Computed values

PbSnS2 [P21/m, no. 11] by r2SCAN+rVV10 → formation energy from the elements -0.58 eV atom⁻¹
Ag2MgGeSe4 [I-4], N on Se's site by the study of a defect (r2SCAN+rVV10, against HSE06's band edges) → defect formation energy at mid-gap under the most favorable growth conditions 2.57 eV